Calculated properties

1. amorphous InGaZnO4, Ga atom (bonded to 6 O; 3.79 Å from the defect) at interstitial H (charge +1; as a hydroxyl; nearest metals Zn at 2.3 Å, In at 2.5 Å, Zn at 2.6 Å, Ga at 2.6 Å and Zn at 2.8 Å): DFT-r2SCAN (remark: not checked against measurements; a learned potential made the glass; without the cell's charged background, about 0.2 eV higher per unit of positive charge; with the core hole its sign may differ) initial-state Ga 1s binding-energy shift (relative to its element's mean in the defect-free film) 0.17 eV, initial-state Ga 1s binding-energy shift (relative to the same atom without the defect) 0.01 eV
2. amorphous Ga2O3, Ga atom (bonded to 5 O; to 4 O without the defect; 3.77 Å from the defect) at an O vacancy holding one H (charge +1; as H on metal; the missing O was bonded to 3 Ga; nearest metals Ga at 1.7 Å, Ga at 1.9 Å, Ga at 2.1 Å, Ga at 3.3 Å and Ga at 3.4 Å): DFT-r2SCAN (remark: not checked against measurements; a learned potential made the glass; without the cell's charged background, about 0.2 eV higher per unit of positive charge; with the core hole its sign may differ) initial-state Ga 1s binding-energy shift (relative to its element's mean in the defect-free film) 0.12 eV, initial-state Ga 1s binding-energy shift (relative to the same atom without the defect) -0.17 eV